First-principles data

rev-vdW-DF2 gives the H2 adsorbate on a tetragonal MoSi2(112) slab with Si termination and a pre-existing H adlayer of 9.7 atoms nm⁻² (slab cell with a surface area of 1.24 nm²) a H-H bond length within the adsorbate of 0.75 Å.
rev-vdW-DF2 predicts that H2 adsorbed on Mo(110) with a precoverage of 12.5 CO nm⁻² (slab cell with a surface area of 1.12 nm²) has a H-H bond length within the adsorbate of 0.75 Å.
rev-vdW-DF2 predicts that H2 adsorbed on Rh(111) precovered with 7.9 O per nm² (1.01 nm² cell) has a H-H bond length within the adsorbate of 0.75 Å.
rev-vdW-DF2 gives H2 adsorbed on the (111) face of NiSi terminated by both nickel and silicon and already bearing 10.4 silicon adatoms per square nanometer (slab cell with a surface area of 1.16 nm²) a H-H bond length within the adsorbate of 0.75 Å.
rev-vdW-DF2 gives adsorbed H2 on Al-terminated θ-CuAl2(001) a H-H bond length within the adsorbate of 0.75 Å.
rev-vdW-DF2 predicts that H2 adsorbed on Al-terminated RuAl(100) precovered with 7.4 Al per nm² (1.07 nm² cell) (remark: a stray imaginary mode, so a lower structure may lie near) has a H-H bond length within the adsorbate of 0.76 Å.
rev-vdW-DF2 predicts that H2 adsorbed on Si-terminated CoSi2(111) has a H-H bond length within the adsorbate of 0.75 Å.